{"compound": "gas-phase bond fission of SiHFClI yielding SiHFI + Cl", "method": "PBE0-D3(BJ)//ωB97X-D3(BJ)", "remark": "not checked against measurements", "0 K bond dissociation energy [eV]": 4.63}
{"compound": "gas-phase dissociation PhOMe → C7H7O (SMILES [CH2]Oc1ccccc1) + H", "system": "parent molecule: anisole", "method": "r²SCAN-D4//ωB97X-D3(BJ)", "remark": "not checked against measurements", "0 K bond dissociation energy [eV]": 3.93}
{"compound": "gas-phase dissociation GeMe3(OH) → GeMe2(OH) + CH3", "method": "r²SCAN-D4//ωB97X-D3(BJ)", "remark": "not checked against measurements", "0 K bond dissociation energy [eV]": 3.12}
{"compound": "gas-phase bond fission of AlOF yielding AlF + O", "method": "CCSD(T)//ωB97X-D3(BJ)", "remark": "not checked against measurements", "0 K bond dissociation energy [eV]": 4.15}
{"compound": "the gas-phase dissociation CH2FCHF → CH2F + CHF", "system": "parent molecule: 1,2-difluoroethyl radical", "method": "B2GP-PLYP-D3(BJ)//ωB97X-D3(BJ)", "remark": "not checked against measurements", "0 K bond dissociation energy [eV]": 3.81}
{"compound": "the gas-phase dissociation NiCl2(NH3) → NiCl(NH3) + Cl", "method": "PBE0-D3(BJ)//ωB97X-D3(BJ)", "remark": "not checked against measurements", "0 K bond dissociation energy [eV]": 3.35}
{"compound": "the gas-phase dissociation AlH2Me → AlHMe + H", "method": "r²SCAN-D4//ωB97X-D3(BJ)", "remark": "not checked against measurements", "0 K bond dissociation energy [eV]": 3.43}
{"compound": "gas-phase dissociation SnCl4(SMe2) → SnCl3(SMe2) + Cl", "method": "r²SCAN-D4//ωB97X-D3(BJ)", "remark": "not checked against measurements", "0 K bond dissociation energy [eV]": 3.32}
{"compound": "gas-phase bond fission of ZrCl4 yielding ZrCl3 + Cl", "method": "r²SCAN-D4//ωB97X-D3(BJ)", "remark": "not checked against measurements", "0 K bond dissociation energy [eV]": 4.94}
{"compound": "Rh(NO)(g) dissociating to Rh(g) and NO(g)", "method": "PBE0-D3(BJ)//ωB97X-D3(BJ)", "remark": "not checked against measurements; a ground state's spin is unsure; an atom's spin-orbit lowering may be too small", "0 K bond dissociation energy [eV]": 2.43}
{"compound": "bond scission in a free Mn(OAc)2 molecule to form Mn(OAc) and OAc", "method": "ωB97M-V//ωB97X-D3(BJ)", "remark": "not checked against measurements", "0 K bond dissociation energy [eV]": 4.98}
{"compound": "the gas-phase dissociation InCl2(NH3) → InCl2 + NH3", "method": "B2GP-PLYP-D3(BJ)//ωB97X-D3(BJ)", "remark": "not checked against measurements", "0 K bond dissociation energy [eV]": 0.87}